Crystal; Symmetry; System; Method; κ_lat (a axis) [W/(m K)]; Lattice thermal conductivity along [010] [W/(m K)]; Lattice thermal conductivity κ_l in the c direction [W/(m K)]
BaAu2SiS4; I222; at T = 300 K; r2SCAN+rVV10; 2.7; 0.73; 1.4